Computed values

formula  space group  case  functional  surface energy [J/m²]
cubic IrK₂O₆V  Fm3̄m, no. 225  (1 0 0) facet  r2SCAN  0.57
MgHgSi  F-43m  (110) surface  r2SCAN  0.65
monoclinic PdS₆V₂  C2/m, no. 12  (4 0 1̄) facet  r²SCAN+rVV10  0.31
monoclinic As₂Bi₂Cs₅In₂Rb  C2/m, no. 12  (2 0 1̄) facet  r²SCAN+rVV10  0.23